Simulation summary

We ran r²SCAN+D4 on rhombohedral S₆O₁₈ (space group R-3) and found that its ρ_calc is 2.36 g/cc and its energy relative to competing phases is 17 meV atom⁻¹. Experiment gives S6O18 (phase not stated) a density of 2.29 g/cm³ (298 K). When orthorhombic Ba₃Sc₂P₄ (space group Pnma) is calculated with r2SCAN, the E_form is -1.41 eV atom⁻¹. When triclinic SrSc₂IrO₆ (space group P1) is calculated with r2SCAN, the E_form is -2.79 eV atom⁻¹. We ran r²SCAN+rVV10 on ScMg3TiSb4 (space group P3m1) and found that its maximum local moment m_max is 0.32 μB, its magnetization is 0.00 T and its spin polarization ratio at the Fermi energy (absolute value) is 4 %. We ran r2SCAN on triclinic Cu₃GeO₅ (space group P-1) and found that its magnetic moment per atom is 0.00 μ_B/atom. We ran r2SCAN on U2CoIr3 (space group P63/mmc) and found that its maximum local moment m_max is 1.95 μB, its magnetization is 0.22 T, its spin polarization ratio at the Fermi energy (absolute value) is 53 % and its E(lowest non-FM order) − E(FM) is -21 meV per magnetic atom. We ran r²SCAN+rVV10 on monoclinic ZnRh₂SiS₆ (space group P2₁) and found that its magnetic moment per atom is 0.00 μ_B/atom. We ran the learned potential PET-MAD, at its own relaxed structure and not DFT's on orthorhombic Ba₃MgO₄ (space group Cmc2₁) and found that its volume after relaxation with a machine learning potential is 18.55 A^3/atom, its ML-potential energy of formation for structures optimised with the same potential is -2.726 eV atom⁻¹ and its energy relative to competing phases from a machine-learning potential at its own optimized geometries is 114 meV atom⁻¹.